DFT results

When a surface Br atom (bonded to Al of the adsorbate; 2.7 Å above the adsorbate-free surface's top heavy atom) beside reacted AlMe3 (split into C2H6AlBr (with Br from the slab, with no bond to the surface) and CH3 (on Si)) on Si(100)-(2×1) with two Br atoms per dimer, one at each end (adsorbed at an areal density of 0.85/nm²) is calculated with HSE06 ΔSCF on r²SCAN+rVV10 geometries (remark: its lab check passed, but had no case like this; other products may be lower), the Br 3d5/2 core-level binding energy (CLBE, from the surface's pre-adsorption vacuum level, aligned to one measured peak) is 74.34 eV.